[r2SCAN] YSc2Mg2 (Cmcm, no. 63): formation energy = -0.03 eV per atom
[r²SCAN+rVV10] La5InSe4 (I4/m, no. 87): formation energy = -1.93 eV per atom
[the study of doping limits (r²SCAN+rVV10, against HSE06's band edges)] GaSiTe (R-3m, no. 166): n-type doping limit below the conduction-band bottom = 0.19 eV, p-type doping limit above the valence-band top = -0.80 eV
[r2SCAN] LiSb3O8 (C2/c, no. 15): density = 6.19 g/cm³, energy above competing phases = 15 meV/atom, cohesive energy = 4.30 eV/atom
[r2SCAN] Ir3Zn (P63/mmc, no. 194), (21-30)-oriented surface: work function = 4.99 eV
[r2SCAN] CsNbN2 (Fd-3m, no. 227): electrons' distance to the next band at their edge = 0.00 eV, holes' least distance to the next band, among the states near their edge = 0.00 eV, hole mass in the lightest direction = 0.57 mₑ, hole mass in the heaviest direction = 0.57 mₑ, distance from the holes' edge to the other spin's = 0.00 eV, holes' distance to the next band at their edge = 0.87 eV
[vdW-DF-cx] Bi2In2Te5 (P-3m1, no. 164): density = 7.42 g/cm³, energy above competing phases = 7 meV/atom, states at Fermi level = 0.31 per eV per atom
[r2SCAN] Ti3PdO (I4/mcm, no. 140): density = 6.46 g/cm³, energy above competing phases = 19 meV/atom, cohesive energy = 5.60 eV/atom, states at Fermi level = 0.65 per eV per atom
[r²SCAN+rVV10] HfFeP (Pnma): bulk modulus = 176 GPa
[HSE06] Cs15NaTa8I48 (Cm, no. 8): calculated band gap = 0.96 eV
[r2SCAN] KCuSe (P63/mmc, no. 194), (11-20)-oriented surface: surface energy = 0.39 J/m²
[r2SCAN] NbSiSb (P4/nmm, no. 129), (001)-oriented surface: adsorption energy of O by r2SCAN = 0.966 eV